{"compound": "(11-20)-oriented Ti3VAl2N2 surface", "space_group": "#156", "system": "film thickness 5.9 Å", "method": "DFT-HSE06", "workfunction [eV]": 3.35}
{"compound": "MoRh4", "space_group": "#139", "method": "AM05", "average DOS within approximately ±0.4 eV of the Fermi level [states/eV per atom]": 1.153}